Calculated properties

Crystal, System, Theory, Remark, Result
reactant complex of the gas-phase reaction CH3C(O)OH + Si(OH)3(Si(OH)3) → SiH(OH)3 + Si(OH)3(OC(O)(CH3)), "singlet; second reactant: a molecular model of an oxygen vacancy, which is an Si-Si bond; surface modeled: silica", ωB97X-D3(BJ), -, d(H–O) for the bond broken by the reaction 0.99 Å; Mayer bond order of the H–O bond broken in the reaction 0.91; length of the silicon–silicon bond that breaks during the reaction 2.33 Å; Mayer bond index of the scissile Si–Si bond 0.88; d(H–Si) for the bond formed by the reaction 2.88 Å; Mayer bond order of the H–Si bond formed in the reaction 0.00
gas-phase association complex of CH₃C(O)OH and cyclo-(OSiH₂OSiH₂OSiH₂) preceding formation of CH₃C(O)OSiH₂OSiH₂OSiH₂OH, singlet; second reactant: a molecular model of a siloxane ring of three Si; surface modeled: silica, ωB97X-D3(BJ), -, d(H–O) for the bond broken by the reaction 0.98 Å; Mayer bond order of the H–O bond broken in the reaction 0.93; d(Si–O) for the bond broken by the reaction 1.66 Å; Mayer bond order of the Si–O bond broken in the reaction 1.04; d(H–O) for the bond formed by the reaction 1.96 Å; Mayer bond order of the H–O bond formed in the reaction 0.05
the gas-phase reaction Ru(tmm)(CO)2 + C6H5OH → RuH(OC6H5)(tmm)(CO)2, "second reactant: a molecular model of a phenolic hydroxyl; surface modeled: an oxidised carbon mask, or a resist; tmm: trimethylenemethane", ωB97X-V, "a species has a lower, rearranged form; a species is a high-lying triplet, not what would really form", H···O separation in the product after cleavage of this bond 2.96 Å; Mayer bond order of the broken H-O bond in the product 0.00; length of the newly formed Ru–H bond in the product 1.55 Å; Mayer bond order (MBO) of the newly formed Ru–H bond in the product 0.92; length of the newly formed Ru–O bond in the product 1.99 Å; Mayer bond order (MBO) of the newly formed Ru–O bond in the product 0.53
reactant complex of the gas-phase protolysis Rh(acac)(cod) + HCOOH → Rh(HCOO)(cod) + Hacac, "singlet; Hacac: acetylacetone (enol), acac: acetylacetonate, cod: 1,5-cyclooctadiene", ωB97X-D3(BJ), -, d(H–O) for the bond formed by the reaction 1.67 Å; Mayer bond order of the H–O bond formed in the reaction 0.08